DFT results

Task: estimate the PET-OMat-S (machine-learned potential) result for tetragonal nickel platinum silicide (Ni₃Pt₅Si₄) [I-42m] (remark: doubtful).
Answer: ΔH_mix relative to Pt₂Si (I4/mmm) and Ni₂Si (I4/mmm) -18.31 meV atom⁻¹

Task: estimate the PET-OMat-S (machine-learned potential) result for tetragonal nickel platinum silicide (Ni₅Pt₃Si₄) [I-42m] (remark: doubtful).
Answer: ΔH_mix relative to Pt₂Si (I4/mmm) and Ni₂Si (I4/mmm) -25.51 meV atom⁻¹